Computed values

[PBE+U] CsNiSn3O8 in No. 8: lattice constant a = 14.92 Å, lattice constant b = 3.214 Å, lattice constant c = 10.61 Å, β of the conventional cell = 134.1 °